First-principles data

Crystal; Space group; Case; Theory; Carbon-13 contact hyperfine coupling [MHz]; Dipolar ¹³C hyperfine coupling constant T (A∥ = a_iso + 2T) [MHz]; N↑ − N↓ in the atom's Voronoi cell [electrons]; Spin-up minus spin-down s occupation in the atom's PAW sphere [electrons]; net p-electron spin within the atom's projector augmented-wave sphere [electrons]
3C-SiC; F-43m; defect pair of the Si vacancy and a N-for-C substitution, 3C polytype, charge -1, spin 1, about C3v symmetry, nucleus: C with 4 Si at 1.88 to 1.91 Å, 2.97 Å from the atom with the most spin, mean of 6 alike; HSE06; 6.77; 1.68; 0.030; 0.002; 0.017